Formula; Symmetry; System; Functional; Remark; Result
La1 Mg2 P3 Zn1; P6_3/mmc, No. 194; -; r²SCAN's bands fitted to HSE06's (with spin-orbit coupling); -; HSE06 band gap of the underlying bands, including spin–orbit coupling 1.08 eV
Ca1 O4 Sc2; Pnma, No. 62; -; Boltzmann equation in r²SCAN; -; "relative coherence contribution to the lattice thermal conductivity at 300 K (BTE, r2SCAN) 9.72 %; κL anisotropy (max/min) at 300 K from the r²SCAN phonon BTE 2.39; minimum principal component of κph(300 K) from the BTE at the r²SCAN level 4.78 W/mK; average phonon broadening relative to mode frequency at 300 K from the BTE with the r2SCAN functional 1.84 %; average lattice thermal conductivity at 300 K from the Boltzmann transport equation with r2SCAN 7.02 W/mK; r2SCAN orientationally averaged lattice thermal conductivity κ_lat for 20 nm grains at 300 K 3.84 W/mK"
Hf1 Ni2 Sb1; P6_3/mmc, No. 194; -; the Boltzmann equation for a metal (r²SCAN, scaled by Ziman's formula, with PBEsol's spin-orbit correction); -; electrical resistivity due to phonon scattering at 77 K in the Ziman approximation, using r2SCAN with any correction for spin-orbit interaction 8.71 μΩ cm
ordered Mg0.25Cd0.75S; I-42m, No. 121; -; r²SCAN+rVV10; -; bulk modulus 62 GPa
SrCoGe2O6; C2/c; -; r²SCAN+U; -; "calculated direct gap Eg^dir 2.77 eV; calculated Eg^SOC 2.77 eV"
ordered In0.5Al0.5Sb; P-4m2, No. 115; -; derived from AMSET without the carriers' screening of phonons (r²SCAN's bands fitted to HSE06's, with spin-orbit coupling), and from the phonons' Boltzmann equation (r²SCAN+rVV10); -; peak p-type ZT at 600 K with the lattice thermal conductivity scaled from 300 K 0.225
pekovite (SrSi2B2O8); -; (100)-oriented surface; r²SCAN; -; surface energy per unit area 0.7 J/m²
triclinic NiV2O6; -; -; Boltzmann equation in r²SCAN+U; without scattering by spins; "ratio of κph along the most conductive direction to that along the least conductive (300 K, Boltzmann equation, r²SCAN+U) 1.47; r2SCAN+U phonon thermal conductivity at 300 K in the direction of poorest heat conduction 4.65 W/mK; directionally averaged κL at 300 K (BTE, r2SCAN+U) 5.79 W/mK"
Ni1 O3 Te1; R-3, No. 148; -; r²SCAN+U; -; formation energy -1.2 eV atom⁻¹
Ti3NbIr2; P4mm; -; r²SCAN; -; average volume per atom 16 A^3/atom
Cr8 Mg1 Mn3 O16; P-4m2, No. 115; temperature: 300; Boltzmann equation in PET-OMat, on a structure that the potential relaxed and DFT didn't; -; "average phonon linewidth as a percentage of frequency at 300 K from a BTE calculation with a machine learning potential (MLP) 0.50 %; MLIP-BTE fraction of phonon thermal conductivity arising from intermode tunneling at 300 K 1.00 %; Γ_4ph/Γ_total of heat-carrying modes (300 K, BTE, ML potential) 3.0 %; mean free path above which phonons carry half of the heat at 300 K (Boltzmann transport, machine-learned potential) 165.2 nm"
Ra2DyNbO6; Fm-3m; -; HSE; 4f levels left out; calculated energy band gap 4.5 eV
Re3 Ta5; P4/mmm, No. 123; -; the Boltzmann equation for a metal (on r²SCAN's electron-phonon coupling, with PBEsol's spin-orbit correction); -; "electronic mean free path ℓ at T = 300 K from r²SCAN, with any spin–orbit coupling correction included 30.6 nm; r2SCAN electron-phonon resistivity at 300 K, SOC-corrected where applicable 5.23 μΩ cm; electrical resistivity of a square nanowire 8 nm wide at 300 K (r2SCAN, with any SOC correction) 21.5 μΩ cm; Drude transport lifetime τtr at T = 300 K 36.9 fs; resistivity along the most resistive direction divided by that along the least resistive (r²SCAN, any spin-orbit correction included) 1.84; electrical resistivity due to phonon scattering at 300 K in the direction of highest conductivity (r²SCAN plus any spin-orbit coupling correction) 4.43 μΩ cm"
Ge2 Hg1 Mg1 P4(103) surface; I-4, No. 82; -; r²SCAN; may be polar; surface energy per unit area 0.8 J/m²
Al5 O12 Sc3; Ia-3d, No. 230; -; r²SCAN; -; "BTE-calculated LTC along the a axis at 300 K using r2SCAN 5.16 W/mK; b-axis lattice thermal conductivity at 300 K from the Boltzmann transport equation with r2SCAN 5.16 W/mK; phonon thermal conductivity along the c axis at 300 K from r2SCAN Boltzmann transport calculations 5.16 W/mK; Λ50 at 300 K (phonon BTE, r2SCAN) 37.5 nm; lattice contribution to the thermal conductivity at 300 K (directional average, single isotope per element, r2SCAN + BTE) 5.53 W/mK; four-phonon scattering fraction for heat-carrying modes at 300 K from the Boltzmann transport equation with r2SCAN 4.3 %"
Au2 Ba1 O4; I4_1/a, No. 88; -; HSE; -; formation energy -1.0 eV atom⁻¹